SnNpNa₂O₆ (P2₁/c, monoclinic)
functional: r2SCAN+U
mean Bader basin volume (Na): 8.2 Å³
mean Bader basin volume (Np): 13.9 Å³
mean Bader basin volume (Sn): 9.9 Å³
mean Bader basin volume (O): 14.5 Å³

Al₂Ni₉V (P4/mmm, tetragonal)
functional: r2SCAN
mean Bader basin volume (V): 8.9 Å³
mean Bader basin volume (Ni): 12.4 Å³
mean Bader basin volume (Al): 5.1 Å³

Mg2Ru5GaB2 (Pmc21)
functional: r2SCAN
mean Bader basin volume (Mg): 5.2 Å³
mean Bader basin volume (Ru): 18.0 Å³
mean Bader basin volume (Ga): 12.2 Å³
mean Bader basin volume (B): 7.8 Å³

ordered SrSe₀.₅S₀.₅ (P4/mmm, tetragonal)
functional: r2SCAN+rVV10
mean Bader basin volume (Sr): 19.2 Å³
mean Bader basin volume (Se): 39.6 Å³
mean Bader basin volume (S): 37.4 Å³

ZnCs₃F₅ (I4/mcm, tetragonal)
functional: r2SCAN
mean Bader basin volume (Cs): 34.2 Å³
mean Bader basin volume (Zn): 11.2 Å³
mean Bader basin volume (F): 17.2 Å³

IrFeYO₆ (P-31c, trigonal)
functional: r2SCAN+U
mean Bader basin volume (Y): 12.0 Å³
mean Bader basin volume (Fe): 8.1 Å³
mean Bader basin volume (Ir): 10.7 Å³
mean Bader basin volume (O): 12.2 Å³

Ce₂SrBaO₆ (P2₁/m, monoclinic)
functional: r2SCAN
mean Bader basin volume (Ba): 23.5 Å³
mean Bader basin volume (Sr): 17.9 Å³
mean Bader basin volume (Ce): 15.6 Å³
mean Bader basin volume (O): 15.5 Å³

RuMnTiSi (F-43m, cubic)
functional: r2SCAN
mean Bader basin volume (Ti): 8.8 Å³
mean Bader basin volume (Mn): 11.8 Å³
mean Bader basin volume (Ru): 17.3 Å³
mean Bader basin volume (Si): 13.0 Å³

TaTiB₄ (I-4m2, tetragonal)
functional: r2SCAN
mean Bader basin volume (Ti): 8.2 Å³
mean Bader basin volume (Ta): 11.1 Å³
mean Bader basin volume (B): 8.4 Å³

cubic quadruple perovskite Mn₇CaO₁₂
functional: r2SCAN+U
mean Bader basin volume (Ca): 11.2 Å³
mean Bader basin volume (Mn): 7.9 Å³
mean Bader basin volume (O): 11.3 Å³

Ir2B (P63/mmc)
functional: r2SCAN
mean Bader basin volume (Ir): 14.9 Å³
mean Bader basin volume (B): 5.6 Å³

Ir2CuZn8 (Immm)
functional: r2SCAN
mean Bader basin volume (Ir): 20.4 Å³
mean Bader basin volume (Cu): 13.2 Å³
mean Bader basin volume (Zn): 12.7 Å³

LaGaAl (C2/m)
functional: r2SCAN
mean Bader basin volume (La): 24.3 Å³
mean Bader basin volume (Ga): 28.1 Å³
mean Bader basin volume (Al): 17.7 Å³

SrPd4Zn2Al (R-3m)
functional: r2SCAN
mean Bader basin volume (Sr): 19.7 Å³
mean Bader basin volume (Pd): 21.9 Å³
mean Bader basin volume (Zn): 14.3 Å³
mean Bader basin volume (Al): 6.1 Å³

inverse Heusler CoFe₂Ge
functional: r2SCAN
mean Bader basin volume (Fe): 10.7 Å³
mean Bader basin volume (Co): 11.2 Å³
mean Bader basin volume (Ge): 13.5 Å³

MgZrS3 (P21/m)
functional: r2SCAN
mean Bader basin volume (Mg): 5.8 Å³
mean Bader basin volume (Zr): 12.4 Å³
mean Bader basin volume (S): 29.8 Å³